Calculated properties

orthorhombic VCoAg in Imm2, orthorhombic by LAK (remark: doubtful) => calculated band-gap energy 0.00 eV
V2S3Se, sheet by GGA-PBEsol => formation enthalpy -0.88 eV atom⁻¹
B1 HfC, +1% biaxial strain in the (001) plane, other dimensions held by GGA-PBEsol => density of states N(E) averaged over approximately E<sub>F</sub> ± 0.2 eV 0.144 states/eV per atom, E(ε) − E(0) 4.772 meV atom⁻¹, mean in-plane stress σ<sub>∥</sub> (positive = tensile) 6.171 GPa
AuBiTeSe in R3m by GGA-PBEsol => density of states N(E) averaged over approximately E<sub>F</sub> ± 0.2 eV 0.324 states/eV per atom, average Fermi velocity 7.706 10⁵ m/s